DFT results

GGA-PBEsol predicts that monoclinic Al-Cu compound Al2Cu(1 0 0) surface (C2/m, no. 12) (thickness t = 8.0 Å) has a surface energy per unit area of 1.22 J m-2.
PET-OMAD-S (machine-learned potential) predicts that trigonal Ge6SiC(11-20) surface (P3m1, no. 156) (thickness t = 7.6 Å) has a surface energy per unit area of 0.84 J m-2.
GGA-PBEsol predicts that the (10-11) surface of hexagonal La2O3 (P-3m1) (8.9 Å film) has a surface energy per unit area of 1.15 J m-2.
EAM (force field) predicts that the (0001) surface of δ-Pd2Al3 (P-3m1) (10.4 Å film) has a surface energy per unit area of 0.88 J m-2.
GGA-PBEsol gives monoclinic TiSiN2O(0 1 0) surface (Cc, no. 9) (thickness t = 5.8 Å) a surface energy per unit area of 1.59 J m-2.
GGA-PBE predicts that the (100) surface of Ga2AlAs3 (I-4m2) (4.1 Å film) has a surface energy per unit area of 0.49 J m-2.
SevenNet-l3i5 (machine-learned potential) gives hexagonal Ni-Sn compound Ni3Sn(0001) surface (P63/mmc, no. 194) (thickness t = 6.4 Å) a surface energy per unit area of 1.29 J m-2.
r²SCAN gives the (10-10) surface plane of trigonal Cd3MgZn2O6 (cadmium magnesium zinc oxide) (P31m, no. 157) (thickness t = 5.1 Å) a surface energy per unit area of 0.91 J m-2.